LC-ωPBE-D3(BJ)/SMD//B3LYP-D4 gives the reaction CH3C(O)OOH + SiF(SiH3)3 → CH3COOH + SiF(SiH3)2(OSiH3) in aqueous solution (un-ionized molecules at 1 M in pure water, without explicit solvation) (remark: checked against only a few measurements) a Gibbs energy of reaction at 25 °C of -510.9 kJ/mol. LDA predicts that wurtzite AlN containing 33.3 at.% lanthanum relative to total cations ((0001) film, εxx = εyy = +2%, single SQS cell (Al32La16N48)) (remark: not checked against measurements) has a lattice constant a of 3.414 Å and a lattice constant c of 5.253 Å. r2SCAN with HSE06 band edges gives a substitutional Pb impurity at the Al site (PbAl) in CuAu-I Ga0.5Al0.5As (atomically ordered alloy) (remark: this method missed its lab check on levels) a zero phonon line (hole capture at charge 0) of 1.39 eV, a relaxation energy (hole capture at charge 0) of 0.18 eV, a mean phonon energy (hole capture at charge 0) of 26 meV, a lower bound on the Huang Rhys factor (hole capture at charge 0) of 7.2, a classical barrier to nonradiative capture (hole capture at charge 0) of 1.97 eV and an emission width at 300 K (hole capture at charge 0) of 0.24 eV. transition-state theory on rev-vdW-DF2//r2SCAN+rVV10 gives the etch step Br2(g) → Br (on 1 Mg) + Br (on 1 O) (Br2 breaking its Br-Br bond) on clean (100) facet of MgO (A_cell = 1.41 nm²) (remark: not checked against measurements) a log10 of the rate of crossing the barrier in s⁻¹ (from the gas at 1 Torr, per free site, 250 °C) of -0.9, a log10 of the rate of crossing the barrier in s⁻¹ (from the gas at 1 Torr, per free site, 600 °C) of 0.5, a log10 of the rate constant of crossing the barrier in s⁻¹ (from the adsorbed state, 25 °C) of -6.3, a log10 of the rate constant of crossing the barrier in s⁻¹ (from the adsorbed state, 250 °C) of 1.9 and a log10 of the rate constant of crossing the barrier in s⁻¹ (from the adsorbed state, 600 °C) of 6.3. r2SCAN+rVV10 predicts that h-AlN (layers fixed flat) with 25% Sc on the cation sublattice in fully substituted c-axis columns (no external stress, supercell composition Al36Sc12N48) has an effective coordination number of Al of 4.5, a mean bond length of Al of 1.964 Å, an effective coordination number of Sc of 4.9, a mean bond length of Sc of 2.098 Å, an effective coordination number of N of 4.5 and a mean bond length of N of 1.994 Å. r2SCAN predicts that W on Al's site in YAl3N4 in Cm (an ordered alloy, on the 2a site with 4 N neighbours at a mean 1.96 Å) (remark: this charge state isn't settled) has a distance from the W atom to its nearest neighbour, N (charge +1) of 1.96 Å and a displacement of the W atom from the lattice site (charge +1) of 0.15 Å. RPBE//rev-vdW-DF2 gives the reaction W(CH2)* → W* + CH2* on W(110) an activation barrier from the adsorbed reactant of 0.22 eV. HSE06 predicts that a substitutional O impurity at the C site (OC) in 4H-silicon carbide (quasi-cubic (k) C site, total magnetic moment 1 μB for q = +1 and 0 μB for q = 0, metastable configuration for q = +1) (remark: such barriers missed their lab check, and real ones can be far lower) has a classical capture barrier from the configuration-coordinate curves (hole capture at charge 0) of 0.18 eV.